First-principles data

RbLiMgO2 (space group I-4m2, #119)
functional: r2SCAN meta-GGA
ΔHf: -2.1 eV/atom

Ti4Ge2N3 (space group P-3m1, #164)
functional: r2SCAN meta-GGA
ΔHf: -1.4 eV/atom

spinel Cd2SiO4
functional: r2SCAN meta-GGA
ΔHf: -2.0 eV/atom

WIr2 (space group Cm, #8)
functional: DFT-LDA
ΔHf: -0.3 eV/atom

WOSe2 (space group P4/mbm)
functional: r²SCAN+rVV10
ΔHf: -0.9 eV/atom

CaAcTeI3 (space group P21/m, #11)
functional: r²SCAN+rVV10
ΔHf: -1.8 eV/atom

TlBiO2(NO3)2 (space group Pba2, #32)
functional: r²SCAN+rVV10
ΔHf: -0.6 eV/atom

LaRh (space group P63/mmc, #194)
functional: GGA-PBEsol
ΔHf: -0.7 eV/atom
experiment: LaRh (Cmcm): formation enthalpy -113 kJ/mol (298 K, high temperature calorimetry)

Y3MgNi2Cu (space group Pmmn, #59)
functional: r2SCAN meta-GGA
ΔHf: -0.2 eV/atom

ThHgSn4 (space group P4/mmm)
functional: r²SCAN+rVV10
ΔHf: -0.2 eV/atom

ZnPtV2O8 (space group C2/m)
functional: r2SCAN meta-GGA
ΔHf: -1.9 eV/atom

MgSi2B2O8 (space group Pnma, #62)
functional: r2SCAN meta-GGA
ΔHf: -2.8 eV/atom

half-Heusler TiPtSn
functional: r²SCAN+rVV10
ΔHf: -0.9 eV/atom

MgIrPt2 (space group P4/mmm)
functional: r2SCAN meta-GGA
ΔHf: -0.4 eV/atom

Mo2S3 (space group P21/m, #11)
functional: r2SCAN meta-GGA
ΔHf: -0.8 eV/atom
experiment: formation enthalpy -407.1 kJ/mol (monoclinic, 298 K)

BaLu2O4 (space group Fd-3m)
functional: r2SCAN meta-GGA
ΔHf: -3.5 eV/atom

LiTh2Te3 (space group R-3m, #166)
functional: r²SCAN+rVV10
ΔHf: -1.3 eV/atom

RbLaV2O7 (space group P63/mmc, #194)
functional: r2SCAN meta-GGA
ΔHf: -2.9 eV/atom

KTlF2 (space group P21/c)
functional: r²SCAN+rVV10
ΔHf: -2.4 eV/atom

Pt5AgP (space group P4/mmm, #123)
functional: r²SCAN+rVV10
ΔHf: -0.2 eV/atom

SrMo2O5(SeO3)2 (space group P-1)
functional: r²SCAN+rVV10
ΔHf: -1.9 eV/atom

SrPt (space group Cmcm, #63)
functional: r²SCAN+rVV10
ΔHf: -0.8 eV/atom

Tl2BiCu3Se4 (space group P21/m, #11)
functional: r²SCAN+rVV10
ΔHf: -0.3 eV/atom

Mg2In (space group P-62m, #189)
functional: r2SCAN meta-GGA
ΔHf: -0.1 eV/atom